First-principles data

Within a collision-limit estimate on r2SCAN-D4//PBE0-D3(BJ) with Lindemann falloff, the gas-phase reaction CH3CH2NHCH3 → CH3NHCH2 + CH3 (remark: not checked against measurements) is found to have an upper bound on the rate constant as log10(k/s⁻¹), 300 °C, 100 Pa N2 of -9.0.

the gas-phase reaction Ir(EtCp)(CO)2 → Ir(CO)2 + EtCp was studied in a collision-limit estimate on CCSD(T)//PBE0-D3(BJ) with Lindemann falloff (remark: not checked against measurements; spin-orbit coupling is treated only roughly), where its upper bound on the rate constant as log10(k/s⁻¹), 300 °C, 100 Pa N2 equals -16.8.